{"formula": "ReCsO₂Cl₄", "sg": "No. 14", "xc": "DFT (r2SCAN)", "E_form [eV/atom]": -1.46}